Calculated properties

According to r2SCAN, Li3Rh2Zn4 intermetallic (P-3m1, no. 164) has an incompressibility of 90 GPa.
At the r2SCAN level, VMn2B4 (vanadium manganese boride) (Immm, no. 71) shows an incompressibility of 256 GPa.
At the r2SCAN+rVV10 level, Ti4N5 (titanium nitride) (I4/m, no. 87) shows an incompressibility of 250 GPa.
According to r2SCAN+rVV10, LiSn3 intermetallic (Pm-3m, no. 221) has an incompressibility of 49 GPa.
According to r2SCAN, Cs2Zr3Te6 (cesium zirconium telluride) (C2/m, no. 12) has an incompressibility of 29 GPa.
According to r2SCAN, CsTaWO6 (cesium tantalum tungsten oxide) (Ima2, no. 46) has an incompressibility of 111 GPa.
According to r2SCAN, Lu12Ta3TcO28 (lutetium tantalum technetium oxide) (C2, no. 5) has an incompressibility of 161 GPa.
According to r2SCAN+rVV10, Y6In3O2 (yttrium indium oxide) (I4/mmm, no. 139) has an incompressibility of 72 GPa.